intrinsic stacking fault (ISF) on the (111) plane of random zincblende Ga0.5In0.5Sb, segregation not included by r2SCAN (remark: this method missed its lab check) → stacking fault energy (SFE) 39.0 mJ/m²
clean (100)-oriented TiN surface, N atom (in C2H6N; bonded to 2 C, and to Ti of the surface) of the adsorbed product of the step HfCp(NMe2)3 → Hf(C5H5)(NMe2)2* + NMe2*, adsorption density 0.86 nm⁻² by r²SCAN on r²SCAN+rVV10 geometries (remark: the program warned about the relaxation's electronic state; the product may have lower forms; the hole is probably overscreened in this small cell) → Bader atomic charge q(N) in the core-hole final state, hole charge counted -1.19 e, gain in QTAIM electron population of the adsorbate due to the core hole (exaggerates the charge transfer) 0.59